1. PbZrS3 [Pnma]: r²SCAN static relative permittivity 26
2. Sr2MgSb2 [Cmc21], electrons: r2SCAN+SOC Seebeck coefficient α for a doping density of 1e+18/cm³ at 900 K -527 uV/K, Seebeck coefficient α for a doping density of 1e+19/cm³ at 900 K -338 uV/K, Seebeck coefficient α for a doping density of 1e+20/cm³ at 900 K -161 uV/K
3. Ba3FeSbO7 [I4mm]: r2SCAN+U phonon free energy at 50 K 52 meV/atom, phonon free energy at 100 K 50 meV/atom, phonon free energy at 200 K 38 meV/atom, phonon free energy at 298 K 17 meV/atom, phonon free energy at 600 K -87 meV/atom, phonon free energy at 1000 K -281 meV/atom
4. D0a NbNi3, T = 600 K: r²SCAN median phonon mean free path for heat conduction 6.4 nm, median heat-carrier speed 2.5 km/s, median relaxation time of heat-carrying phonons 3.2 ps
5. FeAl2 [Fddd]: r²SCAN root-mean-square displacement of Fe along one axis at 0 K 0.039 Å, root-mean-square displacement of Al along one axis at 0 K 0.049 Å
6. RbPO2F2 [Pnma], electrons: HSE06+SOC Seebeck coefficient α for a doping density of 1e+18/cm³ at 900 K -554 uV/K, Seebeck coefficient α for a doping density of 1e+19/cm³ at 900 K -358 uV/K, Seebeck coefficient α for a doping density of 1e+20/cm³ at 900 K -172 uV/K
7. Y3TaO7 [P-1], at 300 K: r²SCAN cubic anharmonic force as a percentage of the harmonic force at classical thermal displacements 14, Γ_4ph as a percentage of Γ_total for heat-carrying phonons 15, Wigner coherence term as a percentage of total κL 23
8. BaZnIn2Sn [I4mm]: r²SCAN resistivity ρa at T = 300 K 26 μΩ·cm, ρc(300 K) 61 μΩ·cm